{"formula": "a-HfO₂ (6.7 OH/nm²)", "case": "full inhibitor layer of butylsilane (bound by SiH3(nBu) + H* → SiC4H11* + H2), 1.19 nm² supercell, coverage of 4.2 molecules/nm²", "xc": "HSE06-D3(BJ)//r²SCAN+rVV10", "remark": "r2SCAN+rVV10 missed its lab check on layers' densities and losses; one patch of a glass that a learned potential made; this layer may not form", "mean reaction energy per molecule [eV]": -1.35}
{"formula": "TiN(100) (clean surface)", "case": "full inhibitor layer of iodoethane (bound by EtI → C2H5* + I*), 1.78 nm² supercell, coverage of 1.7 molecules/nm²", "xc": "optB88-vdW//r²SCAN+rVV10", "remark": "r2SCAN+rVV10 missed its lab check on layers' densities and losses; its electronic state is in doubt", "mean reaction energy per molecule [eV]": -1.90}
{"formula": "Si0.5Ge0.5(100), with OH on each dimer's Si and H on its Ge, on alternate sides of the row", "case": "full inhibitor layer of butanethiol (bound by BuSH → C4H9S* + H*, opening a bond of the surface), 1.22 nm² cell, 1.6 molecules per nm²", "xc": "HSE06-D3(BJ)//r²SCAN+rVV10", "remark": "r2SCAN+rVV10 missed its lab check on layers' densities and losses; one more molecule would fit; this layer may not form", "mean reaction energy per molecule [eV]": -1.01}
{"formula": "bare cubic TaN(100), distorted", "case": "full inhibitor layer of ethanol (bound by EtOH → C2H5O* + ½ H2), 1.54 nm² cell, 7.8 molecules per nm²", "xc": "RPBE//r²SCAN+rVV10", "remark": "r2SCAN+rVV10 missed its lab check on layers' densities and losses; its electronic state is in doubt", "mean reaction energy per molecule [eV]": -0.67}
{"formula": "bare W(110)", "case": "full inhibitor layer of butanethiol (bound by BuSH → C4H9S* + ½ H2), 1.48 nm² cell, 6.1 molecules per nm²", "xc": "r²SCAN+rVV10", "remark": "this method missed its lab check on layers' densities and losses", "mean reaction energy per molecule [eV]": -2.55}